{"formula": "Na3Mn2BiO6", "sg": "C2, No. 5", "case": "+0.75% biaxial strain in the (001) plane", "xc": "r2SCAN meta-GGA", "me* [m_0]": 1.80}
{"formula": "Ni2Si (dinickel silicide)", "sg": "Pnma, No. 62", "case": "-1.5% biaxial strain in the (100) plane", "xc": "DFT (PBEsol)", "calculated VBM–CBM gap [eV]": 0.00, "experiment": "unstrained Ni2Si (Pnma): band gap 0 eV (metallic, no gap)"}
{"formula": "V2PdCu", "sg": "P4/mmm, No. 123", "xc": "r²SCAN+SOC", "heat of formation [eV/atom]": -0.05}
{"formula": "WRu3CoSi5", "sg": "P4mm, No. 99", "case": "+2.4% biaxial strain in the (001) plane, other dimensions held", "xc": "r2SCAN meta-GGA", "average nearest-neighbor distance [Å]": 2.542, "minimum distance from Ru to its nearest neighbors [Å]": 2.547, "distance from Ru to its farthest first-shell neighbor [Å]": 3.062}
{"formula": "SnCd3Se4", "sg": "Fmmm", "xc": "HSE06 hybrid DFT", "calculated VBM–CBM gap [eV]": 0.00}
{"formula": "MnFeCo3Ni3", "sg": "C2/m", "xc": "r2SCAN meta-GGA", "density of states within about 0.2 eV of the Fermi energy [states/eV per atom]": 0.537, "spin polarization P close to the Fermi level [%]": -47.03, "largest on-site spin moment [Bohr magnetons]": 3.491}
{"formula": "Cd4Mg3S2Se5", "sg": "R3m", "xc": "PBEsol+D3", "remark": "doubtful: it includes the strain energy of another functional's geometry", "heat of formation [eV/atom]": -0.95}
{"formula": "Pb3CdSeTe3", "sg": "Cm, No. 8", "case": "+2% biaxial strain in the (001) plane", "xc": "DFT (PBEsol)", "me* [m_0]": 0.17}
{"formula": "Ta2NbW2V4", "sg": "C2/m, No. 12", "xc": "BLYP", "remark": "doubtful: it includes the strain energy of another functional's geometry", "heat of formation [eV/atom]": 0.00}
{"formula": "AuAgCl6", "sg": "P312, No. 149", "case": "at 0.5 GPa", "xc": "HSE06 hybrid DFT", "average volume per atom [Å3/atom]": 24.4}
{"formula": "HfAgF6", "sg": "Fm-3m", "xc": "DFT-LDA", "density of states within about 0.2 eV of the Fermi energy [states/eV per atom]": 0.684}
{"formula": "BaSrSn2Cl12", "sg": "R-3m", "xc": "DFT (PBEsol)", "reciprocal of the direction-averaged inverse hole effective mass [m_0]": 2.848}